DFT results

Task: estimate the DFT (r2SCAN) result for CdRbAs (P4/nmm, tetragonal).
Answer: hole mass (harmonic mean over directions) 0.459 m_e

Q: What does hybrid DFT (HSE06) give for RbVOBrCl3 (P1) (remark: doubtful)?
A: The hole mass (harmonic mean over directions) is 2.492 m_e.

Task: estimate the r2SCAN+D3(BJ)-ATM result for Cu₂LuLaO₂Se₂ (P4mm, tetragonal).
Answer: hole mass (harmonic mean over directions) 0.618 m_e

Q: What does DFT (r2SCAN) give for Al₃Ga₄P₇ (R3m, rhombohedral)?
A: The hole mass (harmonic mean over directions) is 0.326 m_e.

Q: What does DFT (PBEsol) give for ScCuSe₂ (I4̄2d, tetragonal) (remark: doubtful)?
A: The hole mass (harmonic mean over directions) is 1.502 m_e.

Task: estimate the PBEsol+D3(BJ) result for MgSbSe₂I (C2/m, monoclinic) (remark: doubtful).
Answer: hole mass (harmonic mean over directions) 0.701 m_e

Q: What does DFT (r2SCAN) give for ordered ZnSnS₁.₅Se₀.₅ (Cm, monoclinic) (remark: doubtful: it relaxed to a cell whose proportions differ from the given one's by over 8%)?
A: The hole mass (harmonic mean over directions) is 0.853 m_e, the shear modulus (Hill average) is 9.48 GPa, the Young's modulus (Hill average) is 23.56 GPa, the Poisson's ratio (Hill average) is 0.242 and the longitudinal speed of sound in a polycrystal is 2.596 km/s.

Q: What does rev-vdW-DF2 give for KScF₄ (P4/mmm, tetragonal) (remark: doubtful)?
A: The hole mass (harmonic mean over directions) is 2.253 m_e.

Q: What does DFT (r2SCAN) give for MgGa2TeSe3 (P1)?
A: The hole mass (harmonic mean over directions) is 0.441 m_e, the shear modulus (Hill average) is 19.68 GPa, the Young's modulus (Hill average) is 49.89 GPa, the highest zone-centre vibration of the computed cell is 277.9 cm⁻¹, the energy of mixing from MgGa2Te4 and MgGa2Se4 in the I-4 structure is 10.13 meV/atom and the Poisson's ratio (Hill average) is 0.267.

Q: What does DFT (r2SCAN) give for ordered Cs₀.₅Rb₀.₅InI₂ (C2, monoclinic)?
A: The hole mass (harmonic mean over directions) is 0.628 m_e, the highest zone-centre vibration of the computed cell is 85.76 cm⁻¹ and the energy of mixing from CsInI2 and RbInI2 in the C2/c structure is 4.480 meV/atom.

Q: What does BLYP give for RhKS₂ (R3̄m, rhombohedral)?
A: The hole mass (harmonic mean over directions) is 1.256 m_e.

Q: What does r2SCAN+D3(BJ) give for H₂InIBr₄ (P1, triclinic) (remark: doubtful)?
A: The hole mass (harmonic mean over directions) is 1.799 m_e.

Task: estimate the DFT-LDA result for Zn₂CdS₃ (P3m1, trigonal) (+0.8% (112̄0) biaxial strain).
Answer: hole mass (harmonic mean over directions) 0.415 m_e, energy relative to the unstrained cell 1.077 meV/atom and mean in-plane stress, positive in tension 1.067 GPa

Q: What does DFT (PBEsol) give for AgScCa₂O₄ (P4/mmm, tetragonal) (remark: doubtful)?
A: The hole mass (harmonic mean over directions) is 0.925 m_e.

Q: What does BLYP+D3(BJ) give for CaSrNBr (R3m, rhombohedral) (remark: doubtful)?
A: The hole mass (harmonic mean over directions) is 2.386 m_e.

Q: What does mBEEF give for Bi₂SrS₄ (R3̄m, rhombohedral)?
A: The hole mass (harmonic mean over directions) is 0.926 m_e.